Computed values

Compound & Symmetry & System & Functional & Remark & Result \\
\hline
o-HfO2 & Pca2_1, no. 29 & defect pair of a hydrogen interstitial and lanthanum substituting for hafnium, charge +1, spin 1/2, about C1 symmetry, nucleus: Hf with 7 O at 2.02 to 2.24 Å, 2.11 Å from the atom with the most spin & PBEsol on HSE06 geometries & a lower, rearranged state exists; the electron may be partly the host's own & net spin on the atom (in its Voronoi cell) -0.008 electrons \\
Ru substituting for Ti at the coincidence interface of C54 TiSi2(001) with Ta-terminated WC-type TaN(0001) & - & one solute atom in 1.38 nm², cells matched 7:19 at the surfaces, in-plane twist 4.2°, TaN strains -1.2% and -1.8%, abc setting ordered shortest to longest & r²SCAN & not checked against measurements; an idealized interface, with no sites tried inside the TaN; the host has moments that may be an artifact & segregation energy from a substitutional site in bulk TiSi2 (negative if bound) (most stable site) -0.76 eV \\
α-Bi2Se3 & - & palladium substituting for bismuth & HSE & spin-orbit coupling matters here, and is left out; less sure for a partly filled d or f shell; a charge may not be stable; this method missed its lab check & transition level above valence band (+1/0) 0.29 eV; transition level below conduction band (+1/0) 0.54 eV; transition level above valence band (0/-1) 0.38 eV; transition level below conduction band (0/-1) 0.46 eV \\
Sr-site co-substituted SrZrO3 perovskite (1 La + 1 Li, 8-f.u. cell) & - & lowest-energy config. found, stress = 0, SG Pm, pseudocubic a ≤ b ≤ c, single domain, 0 K, const. strain & DFT-LDA & the same calculation in r2SCAN+rVV10 missed its lab check; the cell is polar, so this may be a frozen ferroelectric's response & mean static permittivity 31.2; static permittivity along a 35.1; static permittivity along b 30.3; static permittivity along c 28.1 \\
fluorinated bixbyite In2O3(111), with 3.4 F per nm² & - & ligand transfer F* + Zn(CH3)2 → CH3* + ZnF(CH3), which hands CH3 to a top In atom (originally bonded to 3 O and 3 F), 1.78 nm² cell & transition-state theory on ωB97M-V//r²SCAN+rVV10 & r2SCAN+rVV10 missed its lab check on barriers; a higher saddle may lie on the way; the barrier may be largely the molecule's release from another site; the products lie above the transition state; the reagent may bind far more strongly at the surface's O & log10 of the rate constant of crossing the barrier in s⁻¹ (from the adsorbed state, 150 °C) -0.4; log10 of the rate constant of crossing the barrier in s⁻¹ (from the adsorbed state, 250 °C) 2.1; log10 of the rate constant of crossing the barrier in s⁻¹ (from the adsorbed state, 350 °C) 3.8 \\
reaction Ir(MeCp)(cod)* → Ir(cyclo[C(CH2)CHCHCHCH])(cod)* + H* on Ir(111) precovered with 7.4 O per nm² & - & 1.61 nm² cell, cod: 1,5-cyclooctadiene & RPBE//rev-vdW-DF2 & it binds differently on the clean surface & energy of the transition state less that on the clean surface, both relative to the gas 0.79 eV \\
In-Ga-Zn oxide (amorphous, 1:3:6 metal atomic ratio) & - & O atom (bonded to 1 In and 2 Zn; 3.17 Å from the defect) at interstitial H (charge -1; as a hydroxyl; nearest metals Zn at 2.6 Å, Zn at 2.7 Å, Zn at 2.9 Å, Ga at 3.0 Å and In at 3.2 Å) & HSE06 on r²SCAN geometries & such values missed their lab check; a learned potential made the glass; it may ionize in a larger cell; metals trap two of the electrons, and in HSE06 such forms are almost never as stable as charge +1 & quadrupole coupling C_Q of ¹⁷O 4.85 MHz \\
an O vacancy near the interface of amorphous Al2O3 on bixbyite In2O3(001) & - & 3.0 Å into the amorphous Al2O3 from interface 1, at a site bonded to 3 Al & HSE & one site in one model & net spin moment (charge state 0) 0.00 μB; shortest distance across the vacancy, Al-Al (charge state 0) 2.75 Å \\
hydrogen at an interstitial site near the junction of orthorhombic-phase HfO2(100) and amorphous Al2O3 & - & 0.2 Å from interface 1 in a-Al2O3, bonded to 1 O for q = +1 and to 2 Al for q = -1 & HISS & one site in one model; shallow levels aren't counted; its depth differs with its charge & stable charge with the Fermi level at the VBM of orthorhombic HfO2 1 e; stable charge with the Fermi level at the CBM of orthorhombic HfO2 -1 e \\
reaction Al(C2H5)2* + RuCl2(CO)3* → Al(C2H5)2Cl* + RuCl(CO)3* on the Al/Ru-terminated RuAl(110) surface & - & - & optB88-vdW//rev-vdW-DF2 & the same calculation in rev-vdW-DF2 missed its lab check; a much lower path may exist; only an estimate, as no saddle converged & activation barrier from the separately adsorbed reactants 1.13 eV \\
a-InGaZnO4 at a low density of 5.24 g/cm³ & - & O atom (neighbours Ga at 1.84 Å (which has 4 O), Zn at 1.87 Å (3 O), Zn at 1.90 Å (3 O); 3.25 Å from the defect) at an O vacancy with one H 2.5 Å away (charge -1; as H on metal; the missing O was bonded to 1 In and 2 Zn; the metals nearest to the vacant site are Zn at 1.2 Å, In at 1.9 Å, Zn at 2.8 Å, Ga at 3.1 Å and Ga at 3.4 Å) & r²SCAN & not checked against measurements; a learned potential made the glass; metals trap two of the electrons, and in HSE06 such forms are almost never as stable as charge +1; without the cell's charged background, about 0.2 eV higher per unit of positive charge; with the core hole its sign may differ & initial-state O 1s binding-energy shift (relative to its element's mean in the defect-free film) 0.63 eV; initial-state O 1s binding-energy shift (relative to the same atom without the defect) 0.58 eV \\
hydroxylated m-ZrO2(-111) slab with 4.5 bridge-bonded OH per nm² of surface & - & intact adsorbed HfBr4, at a coverage of 0.75/nm² & r²SCAN on r²SCAN+rVV10 geometries & a bond of the surface opens & shift of the vacuum level by the adsorbate (relative to the adsorbate-free surface) 1.24 eV \\
aqueous hydrolysis by water of the Zr-O bond in the zirconium silicate cluster model Zr(OSiH3)2(OH)-OSiH3 & - & neat H₂O, hydrolytic route, 3 added explicit H₂O & ωB97M-V/SMD//B3LYP-D4 & this method missed its lab check; includes the metal's uptake of water; the metal may hold too few waters; forms with a further bridge, which can be much lower, were left out & electronic energy of the reactant complex relative to the separated reactants -97.6 kJ/mol; electronic energy of the transition state relative to the separated reactants (Zr-O breaks) -46.0 kJ/mol; electronic energy of the product complex relative to the separated reactants -66.1 kJ/mol \\
amorphous In-Ga-Zn oxide (In:Ga:Zn = 10:1:1) & - & O atom (bonded to 2 In, 1 Ga and 1 Zn at 1.87 to 2.26 Å), defect-free, quenched sample 7 & HSE06 on r²SCAN geometries & such values missed their lab check; a learned potential made the glass & quadrupole coupling C_Q of ¹⁷O -1.27 MHz \\
decomposition of surface-bound HCOOH to surface-bound COOH and H on Ru(0001) with 2.9 coadsorbed CH2CHCH2 per nm² & - & simulation cell of 1.02 nm² in the surface plane & r²SCAN+rVV10//rev-vdW-DF2 & the same calculation in rev-vdW-DF2 missed its lab check on clean surfaces' barriers; any barrier to entering the layer is left out & energy of the transition state relative to the gas-phase reactant -0.88 eV \\
Ge & Fd-3m, no. 227 & Ag on Ge's site at the 90° Shockley partial, Burgers vector 1/6⟨112⟩, line along ⟨110⟩, glide plane (111), core structure: glide set, with the double-period reconstruction, one defect per 16.1 Å of line & r²SCAN & this method missed its lab check in Si & binding energy to the dislocation (positive if they attract, Fermi level 0.02 eV above the valence band) 1.17 eV; binding energy to the dislocation (positive if they attract, Fermi level 0.24 eV above the valence band) 1.30 eV \\
bare Mo(110) substrate & - & ordered monolayer of the phosphonic acid C11H26NO3P (R-PO(OH)2 → RPO3H* + ½ H2, R = 11-aminoundecyl), coverage 4.09 molecules nm⁻², 2 per surface cell & rev-vdW-DF2 & this kind of calculation missed its lab check; such tilts were far too large & mean tilt of the tails from the surface normal 43 degrees \\
adsorbate-free β-Si3N4(0001) & - & C atom (bonded to H and 2 C, and to Si of the surface) of intact adsorbed HfCp(NMe2)3, at a coverage of 0.67/nm² & PBEsol ΔSCF on r²SCAN+rVV10 geometries & its lab check passed, but had no case like this; the surface is metastable, as it has a lower form; partly dissociated, with a bond stretched by over 18%; at best metastable, as a reacted form is lower & core-level C 1s binding energy (from the vacuum level of the adsorbate-free surface, calibrated to one measured line) 290.03 eV \\
4H-SiC(000-1) with a monolayer of H (one on each outermost C atom) & - & etch step (*Si)3CH + HCl(g) → (*Si)3CCl + H2(g) (HCl replacing H), periodic slab with a lateral area of 0.98 nm² & HSE06-D3(BJ)//r²SCAN+rVV10 & not checked against measurements; on the hexagonally stacked one of this polytype's two terraces & adsorption energy before reaction (negative if bound) -0.22 eV; reaction energy (from the separated reactants to the separated products) 0.70 eV; reaction energy (from the separated reactants to the adsorbed products, before desorption) 0.63 eV; desorption energy of the gaseous product 0.08 eV \\
amorphous In-Zn oxide (In:Zn = 5:1) & - & H atom (neighbours In at 1.78 Å (which has 3 O), In at 2.29 Å (5 O); nearest O at 2.63 and 2.78 Å) at an O vacancy holding one H (charge +1; as H on metal; the missing O was bonded to 4 In; nearest metals In at 2.0 Å, In at 2.4 Å, In at 2.5 Å, In at 2.7 Å and Zn at 3.1 Å) & r²SCAN & such values missed their lab check, which had only other elements; a learned potential made the glass & quadrupole coupling C_Q of ²H 0.048 MHz; field-gradient asymmetry η 0.23 \\
Al(CH3)2Cl adsorbed on Al-terminated Al3Ti(110) precovered with 6.4 I per nm² & - & 1.4 nm² cell & r²SCAN+rVV10//rev-vdW-DF2 & the same calculation in rev-vdW-DF2 missed its lab check on clean surfaces; the surface itself rearranges; the layer rearranges into a lower form than its reference; an adsorbed state may be short-lived; an adsorbate has partly split; it binds differently on the clean surface & change in adsorption energy from the clean surface (positive if weaker) 0.51 eV \\
WN & Pm-3m, no. 221 & Na_i migration & RPBE on r²SCAN geometries & not checked against measurements & migration barrier (in all three dimensions) 6.49 eV; solution energy at the highest saddle (against bulk Na) 7.72 eV \\
surface reaction SiIOH_ads → OH_ads + SiI_ads on tetragonal MoSi2(112), Si termination & - & - & harmonic transition-state theory on rev-vdW-DF2 & this method missed its lab check on barriers; the surface itself rearranges & log10 of the backward rate constant in s⁻¹ (300 °C, per site at unit coverages) 6.8 \\
wurtzite GaN & - & defect pair of a gallium vacancy and manganese substituting for gallium, charge -2, spin 3/2, about Cs symmetry, nucleus: Ga with 4 N at 1.94 to 1.96 Å, 3.18 Å from the atom with the most spin & r²SCAN on HSE06 geometries & may be spin-contaminated & quadrupole coupling eQVzz/h of ⁶⁹Ga 4.99 MHz; net spin on the atom (in its Voronoi cell) 0.005 electrons \\
*CH3NCH2 → *CH2NCH2 + *H on Ni2Al3(10-11) (Al-terminated) & - & - & rev-vdW-DF2 & not checked against measurements & reaction energy (each species adsorbed separately) 0.25 eV \\
I41/amd TiO2 (anatase) as a freestanding (101) slab 6 cation layers thick & - & 2×1 surface cell, unpassivated surfaces, 2 Gd_Ti and 1 V_O per 39 Å² supercell, dopants in the first (outermost) cation layer & one-shot HSE06 on r²SCAN+rVV10 orbitals and geometries & the same calculation in r2SCAN+rVV10 missed its lab check & segregation energy from the film's middle (negative if favorable) -0.353 eV per Gd \\
interstitial Fe atom located within the sheet of suspended monolayer InSe & - & - & r²SCAN+rVV10 & the carrier is lower when delocalised; the same atoms are lower as another defect; its charges may be different centres; such values missed their lab check & transition level above valence band (0/-1) 2.66 eV; transition level below conduction band (0/-1) -0.58 eV; transition level relative to the vacuum level (0/-1) -3.61 eV \\
stibnite Sb2S3 & Pnma, no. 62 & chromium substituting for antimony, Wyckoff 4c, CN = 5 (S), d_avg = 2.70 Å & r²SCAN+rVV10 with HSE06 band edges & less sure for a partly filled d or f shell; this method missed its lab check & transition level above valence band (0/-1) 1.38 eV; transition level below conduction band (0/-1) 0.45 eV \\
Si(100)-(2×1), with one H on each dimer atom & - & reaction Si-H* + InMe2(dmp) → Si-InMe(dmp)* + CH4 (ligand exchange on a hydrogen-ended surface; dmp = 3-dimethylaminopropyl), 1.18 nm² cell & HSE06-D3(BJ)//r²SCAN+rVV10 with a ωB97M-V cluster correction & not checked against measurements & adsorption energy before reaction (negative if bound) -0.64 eV; reaction energy (from the separated reactants to the separated products) -1.44 eV; reaction energy (from the separated reactants to the adsorbed products, before desorption) -1.35 eV \\
VN & P-6m2 & Au migration by the vacancy mechanism, on V's site, paired with a vacancy of V & r²SCAN & this method missed its lab check; a structure wasn't relaxed in its final electronic state & activation energy of diffusion at a fixed vacancy concentration 2.16 eV \\
In-Ga-Zn oxide (amorphous, 2:3:1 metal atomic ratio) & - & O atom (of a hydroxyl; neighbours In at 2.14 Å (which has 5 O), In at 2.37 Å (6 O), In at 2.43 Å (5 O); H at 0.986 Å; 0.99 Å from the defect) at interstitial H (charge +1; as a hydroxyl; nearest metals In at 2.5 Å, In at 2.6 Å, In at 2.8 Å, In at 2.9 Å and Ga at 3.1 Å) & LAK ΔSCF on r²SCAN geometries & a learned potential made the glass; without the cell's charged background, about 0.2 eV higher per unit of positive charge & core-level O 1s binding-energy shift (relative to its element's mean in the defect-free film) 1.62 eV \\
hydrogen transfer to the surface (Nb(CH3)3Cl2* → Nb(CH2)(CH3)2Cl2* + H*) on Si-terminated NbSi2(10-12) with an initial Si adatom density of 13.7 nm⁻² & - & simulation cell of 1.53 nm² in the surface plane & RPBE//rev-vdW-DF2 & the layer has a lower arrangement that the search missed; it binds differently on the clean surface & energy of the transition state less that on the clean surface, both relative to the gas 0.46 eV \\